We ran r2SCAN+rVV10 on germania (GeO2) (space group I41/amd, #141) and found that its total magnetic moment per atom is 0.00 μ_B/atom.